r2SCAN gives the (112) facet of ordered Mn3Ge0.5Si0.5 [No. 123] a surface energy of 1.6 J/m2.
r2SCAN gives the (110) facet of La3MnN5 [No. 140] a surface energy of 1.1 J/m2.